formula	space group	system	theory	remark	result
orthorhombic CuCr4VS8	Pmma	-	HSE06	-	computed electronic band gap 0.61 eV
Cs3Mn3InAsF9	P-421m	-	r2SCAN	-	max. AM spin splitting 0.48 eV; mean altermagnetic band splitting 0.144 eV; energy of the lowest non-altermagnetic order relative to the lowest altermagnetic order 0.2 meV per magnetic atom
monoclinic Ag2Hg2GeO5	C2	-	PET-MAD, harmonic, on a structure that the potential relaxed and DFT didn't	-	minimum optical mode frequency at Γ from a machine-learning force field (MLFF, imaginary modes negative) 55 cm⁻¹; ω_max(Γ) (MLIP, no LO-TO splitting) 735 cm⁻¹; lowest vibrational wavenumber among modes that double the unit cell (machine-learned force field, negative when imaginary) 36 cm⁻¹; frequency of the most unstable phonon mode with a machine-learned interatomic potential (negative, or 0 if all modes are stable) 0 cm⁻¹; maximum phonon frequency (machine-learning potential) 744 cm⁻¹; ⟨ωph⟩ (ML potential) 273 cm⁻¹
ZrNiAg2	P21/m	-	r2SCAN	-	atomic volume 17.1 A^3/atom
monoclinic Tl4SnS4	P2/m	(001) facet	r2SCAN+rVV10	-	surface energy γ 0.17 J m-2
monoclinic MgZrTe3	Pc	-	r2SCAN+rVV10	-	computed electronic band gap 0.00 eV
monoclinic C2NF3	P21/c	-	HSE06+D3	-	computed electronic band gap 8.78 eV
monoclinic Zn2ZrO4	Pc	-	r2SCAN	-	density 5.83 g/cm³; energy relative to competing phases 36 meV atom⁻¹; crystal binding energy relative to isolated atoms 5.36 eV atom⁻¹
orthorhombic ZnRh2SiS6	Imma	-	r2SCAN+rVV10	-	density 4.65 g/cm³; energy relative to competing phases -8 meV atom⁻¹; crystal binding energy relative to isolated atoms 4.41 eV atom⁻¹
rhombohedral NiGeO3	R-3	-	r2SCAN+U	-	atomic volume 9.6 A^3/atom
orthorhombic YNbF6	Cmmm	-	r2SCAN	-	density 3.31 g/cm³; crystal binding energy relative to isolated atoms 5.68 eV atom⁻¹
Rb6BaI8	Fm-3m	(311) surface	r2SCAN	-	surface energy γ 0.17 J m-2
triclinic TiGeNbTe4	P1	-	r2SCAN+rVV10	-	magnetic moment 0.00 μB/atom
AlAs	-	-	r2SCAN+rVV10	-	magnetic moment 0.00 μB/atom
tetragonal NdTi5Sb	I4mm	-	r2SCAN	4f moments left out	magnetic moment 0.00 μB/atom
orthorhombic CuNi4Se5	Pmma	-	r2SCAN+rVV10	-	site magnetic moment (max.) 1.05 μB; volume magnetization μ0M 0.00 T; magnitude of the spin polarization at the Fermi level 0.00 %
monoclinic CsEuYF7	Cm	(001) facet	r2SCAN+rVV10	may be polar	surface energy γ 0.56 J m-2
tetragonal ErFe4Ge2	P42/mnm	-	r2SCAN	4f levels left out	computed electronic band gap 0.00 eV
trigonal NiHfTe4	P-3m1	-	r2SCAN+rVV10	-	ΔEf -0.60 eV atom⁻¹
tetragonal Sc5PdH4	P4/mmm	-	r2SCAN	-	density 3.93 g/cm³; energy relative to competing phases 54 meV atom⁻¹; crystal binding energy relative to isolated atoms 3.95 eV atom⁻¹; DOS at the Fermi level 0.47 per eV per atom
cubic Bi2Sn3Te3	Pm-3m	-	HSE06 with spin-orbit coupling	-	Eg (HSE06+SOC) 0.00 eV
triclinic AuVCl6	P-1	-	r2SCAN+U+rVV10	-	interchain binding energy 198 meV/Å
monoclinic Fe2O(AsO4)	C2/m	-	r2SCAN+U	not an altermagnet	current spin polarization P (maximized over direction) 0.00 %; max. AM spin splitting 0.00 eV; mean altermagnetic band splitting 0.000 eV
monoclinic Mo2Te3	P21/m	-	r2SCAN+rVV10	-	site magnetic moment (max.) 0.64 μB; volume magnetization μ0M 0.00 T; magnitude of the spin polarization at the Fermi level 0.00 %; ferromagnetic stabilization energy relative to the lowest competing magnetic order -23 meV per magnetic atom
tetragonal Y2PtO5	P42/m	-	r2SCAN	-	magnetic moment 0.00 μB/atom
orthorhombic BaZnPtTe3	Pmc21	-	r2SCAN	-	atomic volume 30.2 A^3/atom
CaGeO4	P1	-	r2SCAN	-	site magnetic moment (max.) 0.56 μB; volume magnetization μ0M 0.02 T; ferromagnetic stabilization energy relative to the lowest competing magnetic order -35 meV per magnetic atom
TiCu5	F-43m	-	r2SCAN	-	atomic volume 12.5 A^3/atom
Cr2InSi	Amm2	-	r2SCAN	-	ΔEf 0.16 eV atom⁻¹
tetragonal CaTiN2	P4/nmm	-	r2SCAN	-	density 3.58 g/cm³; crystal binding energy relative to isolated atoms 5.73 eV atom⁻¹
orthorhombic PdZrF8	Pca21	-	r2SCAN+rVV10	-	magnetic moment 0.00 μB/atom
orthorhombic Ba(BF4)2	Fddd	(311) facet	r2SCAN	-	VBM depth below vacuum 9.45 eV